DFT results

cubic Mg3Cd intermetallic (Pm-3m) | MACE-MPA-0 (machine-learned potential) | average volume per atom: 22.1 Å3/atom
Sr2Sc2O5 (C2/m) | r2SCAN | density: 4.319 g/cc | average distance from each atom to its closest neighbor: 2.113 angstrom | lattice parameter a: 11.49 angstrom | unit-cell parameter b: 4.149 angstrom | c-axis length: 6.101 angstrom | β angle of the conventional unit cell: 114.1 degrees
YInN2 (I41/amd) | r2SCAN | conduction-band effective mass: 0.20 m0
monoclinic YVOSe2 (C2/m) | r2SCAN | min. V–1NN distance: 2.003 angstrom | longest V bond length in the first coordination shell: 2.620 angstrom